Compound	Space group	System	Method	Remark	Result
spinel zinc gallate	-	-0.5% [111] uniaxial strain	r2SCAN+D3(BJ)-ATM	-	strain energy 0.239 meV atom⁻¹; uniaxial stress (+ tensile, − compressive) -1.491 GPa
tetragonal ZrWMo2Si8	P4/mmm, no. 123	-	PET-OMat-S (machine-learned potential)	-	modulus of rigidity (Hill average) 132.7 GPa; E_Hill 319.4 GPa; elastic modulus C11 304.0 GPa; elastic modulus C12 132.2 GPa; elastic modulus C13 85.12 GPa; elastic modulus C33 406.0 GPa
trigonal InGa4AlP6	P3m1, no. 156	-	DFT-r2SCAN	without LO-TO splitting	ω_max(Γ) 462 cm⁻¹
monoclinic Y2C3N6	C2/m, no. 12	-	DFT-PBEsol	-	me* 0.78 m_0
MgIrCuAl	F-43m	-	DFT-r2SCAN	-	N(E) within ~0.2 eV of EF 0.326 states/eV per atom; Fermi velocity averaged over the Fermi surface 8.716 10⁵ m/s; direction-averaged Drude plasma frequency 7.165 eV; direction-averaged ρλ 9.274 10⁻¹⁶ Ω m²
CaCO3	Ama2	-	DFT-HSE06	-	calculated direct gap Eg,dir 7.039 eV
orthorhombic Ti5VNiPd	Pmm2, no. 25	-	rMS-RPBEl	-	V/N 15.2 Å^3/atom
MgTe	F-43m	-2.4% uniaxial strain along [001]	DFT-PBEsol	-	strain energy 1.132 meV atom⁻¹; uniaxial stress (+ tensile, − compressive) -0.434 GPa
cubic NbCo5	F-43m, no. 216	at p = 6 GPa	optB86b-vdW	-	N(E) within ~0.2 eV of EF 1.653 states/eV per atom; spin polarisation of the electronic states near the Fermi level -66.63 %; highest spin magnetic moment among all atomic sites 1.521 μ_B
rhombohedral GaIn4As3Bi2	R3m, no. 160	-	PET-MAD-S 1.6 (machine-learned potential)	-	ΔHf -0.23 eV per atom
tetragonal Ti2PdZn	I4/mmm, no. 139	-	DFT-PBEsol	-	direction-averaged ρλ 6.457 10⁻¹⁶ Ω m²; in-plane ρ0 × λ (⊥ c) 5.715 10⁻¹⁶ Ω m²; ρ0λ along c 8.723 10⁻¹⁶ Ω m²; isotropic Poisson ratio (VRH) 0.373; aggregate compressional wave velocity VP 5.106 km s⁻¹; polycrystalline shear wave velocity 2.300 km s⁻¹
monoclinic SrIn2I4	C2/m, no. 12	-	r2SCAN50	-	calculated direct gap Eg,dir 5.041 eV